First-principles data

| Formula | System | Method | Remark | Activation energy from the adsorbed state [eV] | Transition-state energy minus the sum of the isolated reactant energies [eV] | Reverse barrier from the adsorbed products [eV] | Maximum energy increase from any state to any later state along the reaction path, counting desorption [eV] |
|---|---|---|---|---|---|---|---|
| α-cristobalite SiO2(101) with 4.9 NH2 per 100 Å² | etch step (*O)SiF3 + H2O(g) → *OH + SiF3(OH)(g) (H2O breaking the last Si-O back bond; once the site has reacted with 2 HF), lateral cell size: 1.63 nm² | r²SCAN+rVV10 | this method missed its lab check on barriers; the surface is metastable, as it has a lower form | 1.25 | 0.62 | 0.96 | 1.25 |